PBE+D3 gives AsGaInN [No. 156] (+2.4% biaxial strain in (0001), no Poisson relaxation) a mean density of states in a window of roughly ±0.2 eV centred on E_F of 0.300 states/eV per atom and an avg. Fermi velocity v_F of 4.030 10⁵ m/s.
PW91 predicts that CrN₂Ti [No. 123] (under uniaxial strain of +3.6% in the [001] direction) has a mean density of states in a window of roughly ±0.2 eV centred on E_F of 0.359 states/eV per atom, an avg. Fermi velocity v_F of 5.378 10⁵ m/s, a near-E_F spin polarization of -10.30 % and a largest local spin magnetic moment μ_spin of 2.284 μ_B.
DFT-LDA predicts that VSnSe4 [P-3m1] (+0.75% uniaxial strain along [11-20]) has a mean density of states in a window of roughly ±0.2 eV centred on E_F of 0.460 states/eV per atom, a near-E_F spin polarization of 68.38 % and a largest local spin magnetic moment μ_spin of 1.559 μ_B.
DFT (PBE) predicts that RhRu₅ [No. 12] has a mean density of states in a window of roughly ±0.2 eV centred on E_F of 1.063 states/eV per atom.